First-principles data

Compound, System, Functional, Remark, Result
a-InGaZnO4 (cooling rate 3 K/ps), "Ga atom (bonded to 5 O; 3.50 Å from the defect) at an O vacancy (charge 0; the missing O was bonded to 1 In, 1 Ga and 1 Zn; nearest metals Ga at 1.5 Å, Zn at 1.8 Å, In at 1.8 Å, In at 3.4 Å and Zn at 3.4 Å)", DFT-r2SCAN, such values missed their lab check; a learned potential made the glass, ⁷¹Ga quadrupole coupling constant (C_Q) 21.8 MHz; electric-field-gradient (EFG) asymmetry η 0.27
amorphous Ga2O3 (a-Ga2O3), "Ga atom (bonded to 5 O; 3.89 Å from the defect) at an O vacancy holding one H (charge +1; as H on metal; the missing O was bonded to 3 Ga; nearest metals Ga at 1.8 Å, Ga at 1.8 Å, Ga at 2.6 Å, Ga at 3.1 Å and Ga at 3.4 Å)", DFT-r2SCAN, such values missed their lab check; a learned potential made the glass, ⁷¹Ga quadrupole coupling constant (C_Q) 10.6 MHz; electric-field-gradient (EFG) asymmetry η 0.49
amorphous indium gallium zinc oxide with an atomic ratio of In:Ga:Zn = 2:1:3, "Ga atom (bonded to 4 O at 1.82 to 1.85 Å), defect-free, melt-quenched sample 2", LAK on r2SCAN geometries, "such values missed their lab check; a learned potential made the glass; the sign means little, as η is near 1", ⁷¹Ga quadrupole coupling constant (C_Q) 7.6 MHz
amorphous indium gallium zinc oxide with an atomic ratio of In:Ga:Zn = 1:1:4, "Ga atom (bonded to 3 O and 1 H; to 4 O without the defect; 1.91 Å from the defect) at an O vacancy holding two H (charge +2; as one H on metal and a hydroxyl; the missing O was bonded to 2 Ga and 1 Zn; nearest metals Ga at 1.8 Å, Zn at 1.9 Å, Ga at 2.0 Å, Ga at 3.2 Å and Ga at 3.4 Å)", LAK on r2SCAN geometries, such values missed their lab check; a learned potential made the glass, ⁷¹Ga quadrupole coupling constant (C_Q) 39.7 MHz
amorphous indium gallium zinc oxide with an atomic ratio of In:Ga:Zn = 3:1:2, "Ga atom (bonded to 4 O at 1.83 to 1.90 Å) (the higher in coupling of 2 such), defect-free, melt-quenched sample 7", DFT-r2SCAN, such values missed their lab check; a learned potential made the glass, ⁷¹Ga quadrupole coupling constant (C_Q) 18.8 MHz; electric-field-gradient (EFG) asymmetry η 0.47
a-GaZnO (Ga:Zn = 1:1), "Ga atom (bonded to 4 O and 1 H; to 4 O without the defect; 1.83 Å from the defect) at an O vacancy holding one H (charge -1; as H on metal; the missing O was bonded to 3 Ga; nearest metals Ga at 1.8 Å, Ga at 1.9 Å, Ga at 2.3 Å, Zn at 3.1 Å and Zn at 3.2 Å)", DFT-r2SCAN, "such values missed their lab check; a learned potential made the glass; metals trap two of the electrons, and in HSE06 such forms are almost never as stable as charge +1; the sign means little, as η is near 1", ⁷¹Ga quadrupole coupling constant (C_Q) -18.8 MHz; electric-field-gradient (EFG) asymmetry η 0.97
amorphous In-Ga-Zn oxide (In:Ga:Zn = 1:1:2), "Ga atom (bonded to 4 O; 3.46 Å from the defect) at interstitial H (charge -1; as a hydroxyl; nearest metals In at 2.5 Å, In at 2.6 Å, Zn at 2.6 Å, Zn at 2.8 Å and In at 2.9 Å)", LAK on r2SCAN geometries, "such values missed their lab check; a learned potential made the glass; metals trap two of the electrons, and in HSE06 such forms are almost never as stable as charge +1", ⁷¹Ga quadrupole coupling constant (C_Q) 13.1 MHz
amorphous In-Ga oxide (In:Ga = 1:5), "Ga atom (bonded to 5 O; to 6 O without the defect; 2.17 Å from the defect) at an O vacancy (charge +2; the missing O was bonded to 3 Ga; nearest metals Ga at 1.7 Å, Ga at 2.1 Å, Ga at 2.2 Å, Ga at 2.4 Å and Ga at 3.2 Å)", HSE06 on r2SCAN geometries, such values missed their lab check; a learned potential made the glass, ⁷¹Ga quadrupole coupling constant (C_Q) 22.7 MHz
amorphous In-Ga-Zn oxide (In:Ga:Zn = 1:2:1), "Ga atom (bonded to 4 O and 1 H; to 5 O without the defect; 1.98 Å from the defect) at an O vacancy holding one H (charge -1; as H on metal; the missing O was bonded to 3 Ga; nearest metals Ga at 1.4 Å, Zn at 2.0 Å, Ga at 2.3 Å, Zn at 3.0 Å and Ga at 3.2 Å)", DFT-r2SCAN, "such values missed their lab check; a learned potential made the glass; metals trap two of the electrons, and in HSE06 such forms are almost never as stable as charge +1", ⁷¹Ga quadrupole coupling constant (C_Q) -20.4 MHz; electric-field-gradient (EFG) asymmetry η 0.76
a-GaZnO (Ga:Zn = 5:1), "Ga atom (bonded to 4 O; to 5 O without the defect; 2.23 Å from the defect) at an O vacancy (charge +2; the missing O was bonded to 2 Ga and 2 Zn; nearest metals Ga at 2.2 Å, Ga at 2.4 Å, Zn at 2.5 Å, Zn at 2.7 Å and Ga at 3.0 Å)", LAK on r2SCAN geometries, such values missed their lab check; a learned potential made the glass; includes a lasting rearrangement of the glass, ⁷¹Ga quadrupole coupling constant (C_Q) 19.3 MHz
amorphous indium gallium zinc oxide with an atomic ratio of In:Ga:Zn = 1:3:6, "Ga atom (bonded to 4 O; 3.60 Å from the defect) at interstitial H (charge +1; as a hydroxyl; nearest metals Ga at 2.3 Å, Zn at 2.5 Å, In at 2.6 Å, In at 2.9 Å and Ga at 2.9 Å)", HSE06 on r2SCAN geometries, such values missed their lab check; a learned potential made the glass, ⁷¹Ga quadrupole coupling constant (C_Q) 23.0 MHz
amorphous indium gallium zinc oxide with an atomic ratio of In:Ga:Zn = 1:3:2, "Ga atom (bonded to 4 O; 2.50 Å from the defect) at an O vacancy holding two H (charge +2; as one H on metal and a hydroxyl; the missing O was bonded to 2 In and 1 Ga; nearest metals Ga at 1.9 Å, In at 2.1 Å, In at 2.2 Å, Ga at 3.2 Å and Ga at 3.2 Å)", DFT-r2SCAN, such values missed their lab check; a learned potential made the glass, ⁷¹Ga quadrupole coupling constant (C_Q) -27.7 MHz; electric-field-gradient (EFG) asymmetry η 0.43